{"compound": "yttrium zinc rhodium germanide YZnRhGe2", "space_group": "No. 119", "system": "(1 0 0)-oriented surface, 6.0 Å film", "method": "DFT-LDA", "remark": "doubtful", "density of states within about 0.2 eV of the Fermi level [states/eV per atom]": 0.576}
{"compound": "PtPd5GeSi2", "space_group": "No. 38", "method": "DFT-LDA", "density of states within about 0.2 eV of the Fermi level [states/eV per atom]": 0.206}
{"compound": "SrRu2GeAs", "space_group": "I4mm", "system": "Cu substituting for Ru, 1 in 10", "method": "DFT (r2SCAN)", "lattice constant a [Å]": 4.207, "lattice constant c [Å]": 10.87, "mean distance from the doped site to its 4 nearest neighbours [Å]": 2.483, "change in volume per atom [%]": 0.129}
{"compound": "cobalt nickel indium antimonide Co2Ni2InSb", "space_group": "No. 187", "method": "DFT (PBEsol)", "remark": "not the ground state", "lattice constant a [Å]": 4.240, "lattice constant c [Å]": 5.152, "density [g/cm³]": 9.768, "mean distance to the nearest neighbour [Å]": 2.480, "shortest distance between two atoms [Å]": 2.448}
{"compound": "cesium aluminum telluride CsAlTe2", "space_group": "No. 140", "system": "(1 0 0)-oriented surface, 9.0 Å film", "method": "DFT (r2SCAN)", "ionization energy [eV]": 5.49}
{"compound": "palladium zinc phosphide Pd8Zn3P2", "space_group": "No. 65", "system": "(0 1 0)-oriented surface, 12.7 Å film", "method": "DFT (r2SCAN)", "mean distance to the nearest neighbour [Å]": 2.393, "distance between the film's outermost nuclei [Å]": 12.27, "shortest distance between two atoms [Å]": 2.276}
{"compound": "intermetallic PdAl", "space_group": "No. 198", "system": "Na_Pd, 1 in 16", "method": "hybrid DFT (HSE06)", "density of states within about 0.4 eV of the Fermi level [states/eV per atom]": 0.206}
{"compound": "α-mercury sulfide", "system": "W_Hg, 1 in 12", "method": "r2SCAN0", "computed gap between filled and empty levels [eV]": 0.000, "net spin moment of the cell [μB]": 2, "largest spin moment on one atom [μB]": 1.781}
{"compound": "Au3Al3SeS5", "space_group": "Cm", "method": "hybrid DFT (HSE06)", "shear modulus (Hill average) [GPa]": 31.35, "Young's modulus (Hill average) [GPa]": 83.44, "energy of mixing from AuAlS2 and AuAlSe2 in the R-3m structure [meV/atom]": 7.934, "Poisson's ratio (Hill average)": 0.331, "longitudinal speed of sound in a polycrystal [km/s]": 4.436, "transverse speed of sound in a polycrystal [km/s]": 2.231}
{"compound": "monazite-type lanthanum chromate(V)", "system": "Cl_O (site 1 of 4), 1 in 16", "method": "DFT (PBEsol)", "substitution energy [eV]": 1.89}
{"compound": "titanium molybdenum niobium carbide TiMo2NbC4", "space_group": "No. 2", "system": "V_C (q = 0) (next to 3 Mo, 2 Nb and 1 Ti), 32-atom cell", "method": "DFT (PBEsol)", "density of states within about 0.4 eV of the Fermi level [states/eV per atom]": 0.336}
{"compound": "MgTiIrPt", "space_group": "I-4m2", "method": "WC", "computed band gap [eV]": 0.00}
{"compound": "intermetallic LaScZnIn", "space_group": "No. 131", "method": "DFT (PBEsol)", "volume [Å³/atom]": 24.2}
{"compound": "In6As5Sb", "space_group": "No. 115", "system": "Zn_In (site 3 of 3), 8.33% Zn", "method": "SOGGA", "remark": "doubtful", "net spin moment of the cell [μB]": 0.364, "largest spin moment on one atom [μB]": 0.033}
{"compound": "intermetallic Au3CuIn2Sn6 (10-10)", "space_group": "No. 164", "system": "11.4 Å film", "method": "hybrid DFT (HSE06)", "work function [eV]": 4.21}
{"compound": "ilmenite lithium niobate", "system": "In_Nb, 1 in 8", "method": "DD-RSH-CAM", "computed gap between filled and empty levels [eV]": 2.982, "net spin moment of the cell [μB]": 2, "largest spin moment on one atom [μB]": 0.651}